With HSE12s, we obtain for hcp Ag (under +4.5% shear between [0001] and [11-20]) a lowest optical phonon at the zone centre (negative if imaginary) of 65.07 cm⁻¹.